Simulation summary

GGA-PBEsol predicts that ordered ZnS0.8Se0.2 [R3m] has a formation energy per atom of -0.78 eV atom⁻¹.

GGA-PBEsol predicts that ordered AlAs0.5Sb0.5 [F-43m] has a formation energy per atom of -0.23 eV atom⁻¹.

r²SCAN+D3(BJ) predicts that AlNbAs2Cl2 [P2/m] has a formation energy per atom of -0.59 eV atom⁻¹.

MACE-MPA-0 (machine-learned potential) gives Al3B2P2As3 [R3m] a formation energy per atom of -0.15 eV atom⁻¹.

MACE-MPA-0 (machine-learned potential) predicts that CuZn2O3 [P3m1] has a formation energy per atom of -1.21 eV atom⁻¹.

TPSS predicts that TaNb5P6 [Pmm2] (remark: doubtful: it includes the strain energy of another functional's geometry) has a formation energy per atom of -1.01 eV atom⁻¹.

revTPSS predicts that NbTa2Si6 [C222] (remark: doubtful: it includes the strain energy of another functional's geometry) has a formation energy per atom of -0.65 eV atom⁻¹.

WC gives SrInPb [Pnma] (remark: doubtful: it includes the strain energy of another functional's geometry) a formation energy per atom of -0.47 eV atom⁻¹.